Calculated properties

the reaction Ru(acac)2(CO)2* → Ru(acac)2(CO)* + CO* on Ru(10-15) precovered with 5.9 CO per nm², 1.69 nm² cell, acac: acetylacetonate by harmonic transition-state theory on optB88-vdW//rev-vdW-DF2 (remark: the same calculation in rev-vdW-DF2 missed its lab check on clean surfaces' barriers; any barrier to entering the layer is left out; may be too fast, as any rise to the separated fragments isn't counted) → log10 of the reaction probability per collision from the gas (300 °C, if the layer doesn't block it) 0.0
solid-phase V(C₅H₅)₂F, P2/c phase, molecular solid, 4 formula units in each primitive cell by rev-vdW-DF2 (remark: this method missed its lab check on differences between like compounds; melting and decomposition are ignored; this method overstates metal-organics' vapor pressures, on average over tenfold; this functional's sublimation energies depend on the pseudopotentials) → log10 of the vapor pressure in Pa (25 °C) -1.8, log10 of the vapor pressure in Pa (50 °C) -0.4, log10 of the vapor pressure in Pa (100 °C) 1.7, log10 of the vapor pressure in Pa (150 °C) 3.3, sublimation temperature at a vapor pressure of 1 Torr 384 K
RuAl (space group Pm-3m), free-standing 1.12 nm thick (111) film, 13 atomic layers, both faces Al-terminated, with 6.5 F atoms/nm² adsorbed in an ordered layer on the top face by r2SCAN (remark: this method missed its lab check on elements' work functions) → work function (mean of the top and bottom faces) 5.04 eV
tellurobismuthite (Bi₂Te₃), Taᵢ, each chemical potential set to the energy per atom of the pure element by rev-vdW-DF2 with HSE06 band edges (remark: a lower state may be missing; not checked against measurements) → formation energy with Fermi level in mid gap 1.76 eV, most stable charge with Fermi level in mid gap 3 e
polar Pca2₁ Hf₀.₅Zr₀.₅O₂ containing Tm on 12.5% of cation sites together with compensating O-site vacancies on 3.12% of O sites, σ = 0, Hf₁₄Zr₁₄Tm₄O₆₂ SQS (one configuration), monodomain, direction 1 = longest axis, direction 3 = +P defined from the fluorite structure by r²SCAN+rVV10 (remark: not checked against measurements) → elastic constant C11 343 GPa, elastic constant C22 386 GPa, elastic constant C33 390 GPa, elastic constant C23 134 GPa, elastic constant C13 118 GPa, elastic constant C12 149 GPa
In_Zn-doped cubic ZnS (F-43m) at 1.56% Zn-site occupancy (4.0×10^20 cm^-3), neutral dopants in a periodic supercell, undoped r2SCAN lattice parameters, without SOC by TASK on r²SCAN geometries (remark: not checked against measurements) → calculated band gap of the undoped host 3.822 eV
gaseous OBr2, name: oxygen dibromide by binary-encounter-Bethe (BEB) theory on G0W0 levels//ωB97X-D3(BJ) (remark: this method missed its lab check) → peak total electron-impact ionization cross section 9.71 Å²
monoclinic HfO2 (space group P21/c), Lu on Hf's site next to interstitial Li, charge +1, spin 1/2, about C1 symmetry, nucleus: O with 3 Hf at 2.04 to 2.17 Å, 2.72 Å from the atom with the most spin by HSE06 → net p spin on the atom (in its PAW sphere) 0.062 electrons
tetragonal Al₂AsSb (space group P4̄m2), Ir(Al), ordered alloy by G0W0 from r²SCAN + r²SCAN+rVV10 relaxation energies (remark: spin-orbit coupling matters here, and is left out; less sure for a partly filled d or f shell; a charge may not be stable; not converged with the cell's size; not checked against measurements) → transition level above valence band (+2/+1) 0.06 eV, transition level above valence band (0/-1) 1.31 eV
hydroxylated MgO(111), with 13.1 bridging OH per nm², recoil ejection of H from the surface, kick along the outward normal to the H atom, which has 1 H-O bond to the surface and is outermost, 0.91 nm² cell at 0 K by r²SCAN+rVV10 on r²SCAN geometries (remark: not checked against measurements) → frozen-atom removal energy (to take neutral H far away with every atom frozen) 5.37 eV
3R-MoS₂ (space group R3m), Ir(Mo) by DD-RSH-CAM (remark: spin-orbit coupling matters here, and is left out; less sure for a partly filled d or f shell) → transition level above valence band (+1/0) 0.38 eV, transition level below conduction band (+1/0) 0.94 eV, transition level above valence band (0/-1) 0.79 eV, transition level below conduction band (0/-1) 0.53 eV
gaseous YFCl2, name: dichlorofluoroyttrium by binary-encounter-Bethe (BEB) theory on G0W0 levels//ωB97X-D3(BJ) (remark: not checked against measurements) → total electron-impact ionization cross section at 12 eV 0.0499 Å², total electron-impact ionization cross section at 15 eV 1.76 Å², total electron-impact ionization cross section at 20 eV 4.71 Å², total electron-impact ionization cross section at 30 eV 8.42 Å², total electron-impact ionization cross section at 50 eV 11.4 Å², total electron-impact ionization cross section at 70 eV 12.1 Å²
cubic intermetallic OsAl (space group Pm3̄m), Li diffusion via vacancies, substitutional on the Al site, paired with V_Al by optB86b-vdW on r²SCAN geometries (remark: not checked against measurements; a lower, disordered structure isn't counted; a lower path may be missing; activation energies built on it missed their lab check) → migration barrier (in all three dimensions) 3.20 eV, top of the highest hop in which the guest moves (above the lowest guest-vacancy pair) 3.20 eV
alpha-AlF₃, Pt(Al) by r2SCAN (remark: this charge state isn't settled) → distance from the Pt atom to its nearest neighbour, F (charge -2) 1.95 Å, displacement of the Pt atom from the lattice site (charge -2) 1.06 Å, distance from the Pt atom to its nearest neighbour, F (charge -3) 1.98 Å, displacement of the Pt atom from the lattice site (charge -3) 1.27 Å
indium gallium oxide (amorphous, 1 In per 5 Ga), O atom (bonded to 1 In and 2 Ga; 2.69 Å from the defect) at an O vacancy with one H 3.0 Å away (charge -1; as H on metal; the missing O was bonded to 3 Ga; the metals nearest to the vacant site are Ga at 1.4 Å, Ga at 1.7 Å, Ga at 2.2 Å, Ga at 3.5 Å and Ga at 3.5 Å) by r2SCAN (remark: such values missed their lab check; a learned potential made the glass; metals trap two of the electrons, and in HSE06 such forms are almost never as stable as charge +1; includes a lasting rearrangement of the glass) → quadrupole coupling C_Q of ¹⁷O 5.98 MHz, field-gradient asymmetry η 0.17
reaction of Sn(CH₃)F₃ with HF to form SnF₄ and CH₄ in the gas phase by transition-state theory with Eckart tunneling on ωB97M-V//ωB97X-D3(BJ) (remark: this method missed its lab check on rates) → log10 of the reaction probability per collision (100 °C, high-pressure limit) -20.8, log10 of the reaction probability per collision (200 °C, high-pressure limit) -17.4, log10 of the reaction probability per collision (300 °C, high-pressure limit) -15.1, log10 of the reaction probability per collision (400 °C, high-pressure limit) -13.4
amorphous oxide with a metal composition of In:Ga:Zn = 2:3:1, O atom (bonded to 3 Ga; to 2 Ga and 1 Zn without the defect; 3.79 Å from the defect) at an O vacancy holding two H (charge 0; as two H on metals; the missing O was bonded to 1 In and 2 Ga; nearest metals In at 1.9 Å, Ga at 2.0 Å, Ga at 2.5 Å, Ga at 3.2 Å and Ga at 3.6 Å) by LAK on r²SCAN geometries (remark: such values missed their lab check; a learned potential made the glass; includes a lasting rearrangement of the glass; the sign means little, as η is near 1) → quadrupole coupling C_Q of ¹⁷O -3.61 MHz
CO adsorbed on InP(100)-(2×2), ending in P dimers with one H each, coverage 0.72 per nm², intact by ωB97M-V//r²SCAN+rVV10 (remark: not checked against measurements; at best metastable, as a reacted form is lower in r2SCAN+rVV10; a bond of the surface opens) → adsorption energy (negative if bound) 0.16 eV
(0001) surface of β-Si₃N₄ covered by 6.0 NH₂ and 6.0 NH per nm², reaction N-Zr(NEtMe)3* + NH3 → N-Zr(NH2)(NEtMe)2* + HNEtMe (co-reactant's ligand exchange; following N-H* + Zr(NEtMe)4 → N-Zr(NEtMe)3* + HNEtMe; the grafted Zr is bonded to one NH and one NH2 of the surface), surface supercell of 1.50 nm² by transition-state theory on ωB97M-V//r²SCAN+rVV10 (remark: r2SCAN+rVV10 missed its lab check on barriers) → log10 of the rate of crossing the barrier in s⁻¹ (from the gas at 1 Torr, per free site, 100 °C) -2.4, log10 of the rate of crossing the barrier in s⁻¹ (from the gas at 1 Torr, per free site, 200 °C) -1.4, log10 of the rate of crossing the barrier in s⁻¹ (from the gas at 1 Torr, per free site, 300 °C) -0.7, log10 of the rate of crossing the barrier in s⁻¹ (from the gas at 1 Torr, per free site, 400 °C) -0.1, log10 of the rate constant of crossing the barrier in s⁻¹ (from the adsorbed state, 100 °C) 0.5, log10 of the rate constant of crossing the barrier in s⁻¹ (from the adsorbed state, 200 °C) 3.2
wurtzite AlN (space group P6₃mc), Mn(Al), charge +2, spin 1, about C3v symmetry, nucleus: Mn with 4 N at 1.80 to 1.81 Å, part of the defect and with the most spin by DD-PBE0 on HSE06 geometries → net spin on the atom (in its Voronoi cell) 2.170 electrons
PdSi (space group Pnma), free-standing 0.17 nm thick (010) film, 1 atomic layer by RPBE on rescaled r²SCAN geometries (remark: as cut, the layer is separate chains rather than a bonded sheet; partly reconstructed from the ideal cut) → density of states at the Fermi level 0.917 states/(eV atom)
aqueous cleavage of the Si-C bond of Si(OH)3-CH2SiH3 (a cluster model of SiC or SiCO) by HF with H3O⁺, 3 more H2O in the explicit shell, preassociated etchant at 1 mol/L, dissociative (bond breaks first) by ωB97M-V/C-PCM//B3LYP-D4 (remark: this method missed its lab check) → Gibbs energy of the reactant complex relative to the separated reactants (25 °C) 12.6 kJ/mol
wurtzite GaN (space group P6₃mc), Si(Ga)–Mn(Ga) center, charge +1, spin 2, about Cs symmetry, nucleus: Ga with 4 N at 1.94 to 1.96 Å, 3.16 Å from the atom with the most spin, mean of 2 alike by PBEsol on HSE06 geometries → quadrupole coupling eQVzz/h of ⁶⁹Ga 3.78 MHz, net spin on the atom (in its Voronoi cell) 0.013 electrons
otherwise H-covered Si(110), reaction C2H4(g) → C2H4* (addition to dangling bonds; one C atom bonds to each site) at two top atoms that face each other across a trough (bare Ge and bare Ge), 1.25 nm² cell by transition-state theory on rev-vdW-DF2//r²SCAN+rVV10 (remark: r2SCAN+rVV10 missed its lab check on barriers) → log10 of the rate constant of crossing the barrier in s⁻¹ (from the adsorbed state, 800 °C) 12.2, log10 of the rate constant of crossing the barrier in s⁻¹ (from the adsorbed state, 1000 °C) 12.3
N_O defect near the interface between amorphous Al₂O₃ and the amorphous In₃GaZn₂O₈ beneath it, distance to interface 1 = 0.1 Å, in a-In₃GaZn₂O₈, nearest neighbors 1 × Al, 1 × Ga, 1 × In by HSE06 (remark: one site in one model; its depth differs with its charge) → net spin moment (charge state +2) 1 μB, length of the N atom's shortest bond, to O (charge state +2) 1.312 Å, intrinsic atomic orbital (IAO) charge of the N atom (charge state +2) -0.29 e, largest Hirshfeld spin of one atom, on N (charge state +2) 0.57 μB
isolated manganese adatom on an unsupported 2H-WS₂ monolayer by HSE06 (remark: a hybrid suits the metal reservoir poorly; not checked against measurements) → formation energy when neutral (from α-Mn) 2.16 eV
YAG (Y3Al5O12) (space group Ia-3d), Re on Al's site, on the 16a site with 6 O neighbours at a mean 1.92 Å by r²SCAN with HSE06 band edges (remark: spin-orbit coupling matters here, and is left out; less sure for a partly filled d or f shell; a charge may not be stable; the host's gap may be too narrow) → transition level above valence band (0/-1) 5.47 eV, transition level below conduction band (0/-1) 0.78 eV, transition level above valence band (-1/-2) 5.66 eV, transition level below conduction band (-1/-2) 0.60 eV
5-layer stack of H-MoTe2 in AbA BcB CaC BcB AbA stacking, stacking sequence read from the bottom up, capital letters denote anions by r²SCAN+rVV10 (remark: not checked against measurements) → mean electrostatic potential at layer 5's atoms minus layer 4's (from the bottom) 45.0 mV, electron transfer upward from layer 4 to layer 5 -1.45 ×10¹² cm⁻²
4H-SiC (space group P63mc), C on Si's site next to Ti on Si's site, 4H polytype, charge 0, on the Si site with 4 C at 1.88 to 1.89 Å, atom: Ti with 4 C at 1.99 to 2.04 Å, part of the defect by PBEsol ΔSCF on r²SCAN geometries (remark: such values missed their lab check, which had only other elements) → core-level Ti 2p binding-energy shift (relative to Ti on Si's site at charge 0) -0.04 eV
Se-doped In₂O₃ (Ia-3, 9.5×10²⁰ cm⁻³, 2.08% of O sites substituted), neutral dopants in a periodic supercell, undoped r2SCAN lattice parameters, without SOC by r2SCAN (remark: not checked against measurements) → dopant scattering potential for electrons (rms matrix element times cell volume, between states 0.62 Å⁻¹ apart and 1.21 eV from the band edge) 22 eV Å³
In–N oxidation by H₂O₂(aq) in InN modeled as the InCl₂(H₂O)-NH₂ cluster, multistep oxidation in 1 M etchant with 3 extra explicit solvent waters by LC-ωPBE-D3(BJ)/SMD//B3LYP-D4 (remark: this method missed its lab check; includes the metal's uptake of water; the metal may hold too few waters) → Gibbs energy of the reactant complex relative to the separated reactants (25 °C) -1.3 kJ/mol, Gibbs energy of the first transition state relative to the separated reactants (In-O forms and H transfer, 25 °C) 36.9 kJ/mol
tetragonal molybdenum silicide (MoSi₂) (space group I4/mmm), Re(Si) by r2SCAN → Bader charge of Re -0.20 e, magnetic moment of Re 0.9 μB, relaxation volume 6.5 Å³, shortest Re-Mo distance 2.53 Å, shortest Re-Si distance 2.64 Å